| compound | space group | functional | remark | ΔH_mix relative to FeCo8S8 (Fm-3m) and FeCo8Se8 (Fm-3m) [meV atom⁻¹] |
|---|---|---|---|---|
| Co8FeS4Se4 | I4/mmm, no. 139 | DFT (r2SCAN) | doubtful: it includes the strain energy of another functional's geometry | 23.31 |